First-principles data

Calculations on a freestanding NW (wire axis ∥ [2-1-10], D = 0.62 nm) of Ru in P6_3/mmc (6 atoms/cell) with r²SCAN (remark: magnetic here, unlike the bulk, perhaps spuriously; functionals differ widely on its moments) yield a maximum atomic magnetic moment of 0.52 μB, a min. on-site moment μ_min (negative if antiparallel to μ_max) of -0.18 μB and a sum of local magnetic moments per 6-atom cell of 1.80 μB.

With HSE06 on r²SCAN+rVV10 geometries, we obtain for cerium-doped Hf0.5Zr0.5O2 in the polar Pca2_1 phase, Ce on 6.25% of cation sites ((111)-oriented film at 0% biaxial strain, single Hf15Zr15Ce2O64 special quasirandom structure, lowest unconstrained polarization-switching path found for 32 formula units) (remark: not checked against measurements) an activation barrier for ferroelectric switching of 47.1 meV per formula unit.

With harmonic transition-state theory on RPBE//rev-vdW-DF2, we obtain for the elementary step SiH3OC(CH3)(CHC(CH3)(O))* → acac* + SiH3* over the Co/Si-terminated CoSi2(110) slab (acac: acetylacetonate) (remark: it probably has a faster way to split) a log10 of the backward rate constant in site⁻¹ s⁻¹ at 300 °C and unit coverages of -2.8 and a log10 γ at 300 °C, γ = reaction probability per gas-surface collision of -15.1.

With LC-ωPBE-D3(BJ)/SMD//B3LYP-D4 with no outer waters, we obtain for the aqueous conversion of [Y(H2PO4)(H2O)7]²⁺ (square antiprismatic, singlet, ligand bound by 1 phosphoryl O, protonated at phosphoryl O ×2) to [Y(H2PO4)(H2O)8]²⁺ (tricapped trigonal prismatic, singlet, ligand bound by 1 phosphoryl O, protonated at phosphoryl O ×2) (balanced by liquid water; ligand, in any protonation state: phosphate) (remark: not checked against measurements) a standard ΔG at 25 °C of 18.7 kJ mol⁻¹.

With transition-state theory on rev-vdW-DF2//r²SCAN+rVV10, we obtain for (cyclopentadienyl)tris(dimethylamido)hafnium adsorbed on a full inhibitor layer of methanethiol (bound by MeSH + OH* → CH3S* + H2O; 3.3 per nm²), less one molecule per cell, on amorphous HfO2 with 6.7 OH per nm² (1.19 nm² cell, gas at 10 Pa) (remark: not checked against measurements; one patch of a glass that a learned potential made; with estimated vibrations) a base-10 logarithm of the equilibrium fractional coverage of the intact adsorbate at 250 °C, without reactions of -6.1.

With RPBE//rev-vdW-DF2, we obtain for the formation of Al(N(CH3)2)* and H* from AlH(N(CH3)2)* on the CoAl(110) surface terminated by Al and Co atoms (remark: this method puts whole depositions too far uphill) a surface reaction energy ΔE, each adsorbate in its own cell of -0.12 eV.

Calculations on a Zn atom (bonded to 4 O; to 5 O without the defect; 3.36 Å from the defect) at interstitial H (charge -1; as H on metal; nearest metals Ga at 1.6 Å, Ga at 2.4 Å, Ga at 2.7 Å, Ga at 2.8 Å and Zn at 3.4 Å) in amorphous InGaZnO_x (In/Ga/Zn molar ratio 1/2/1) with r²SCAN (remark: not checked against measurements; a learned potential made the glass; usually not the lowest form at this charge; without the cell's charged background, about 0.2 eV higher per unit of positive charge; with the core hole its sign may differ) yield a Zn 1s binding energy shift in the initial-state approximation, relative to the Zn mean in the pristine film of 0.18 eV and a ΔEB(Zn 1s, initial state) with respect to the same site in the defect-free cell of -0.03 eV.

With r²SCAN, we obtain for an O atom (neighbours Ga at 1.89 Å (which has 4 O), Ga at 1.94 Å (3 O), In at 2.23 Å (5 O), In at 2.24 Å (6 O); 2.74 Å from the defect) at an O vacancy (charge +1; the missing O was bonded to 3 Ga; nearest metals Ga at 1.8 Å, Ga at 2.3 Å, Ga at 2.7 Å, Ga at 2.9 Å and Ga at 3.0 Å) in indium gallium oxide (amorphous, 1 In per 2 Ga) (remark: a learned potential made the glass; it may ionize in a larger cell; this form is never the stable one in HSE06) a s-orbital spin population in the atom's PAW sphere of 0.007 electrons and a l = 1 projected spin population in the atom's PAW augmentation sphere of 0.036 electrons.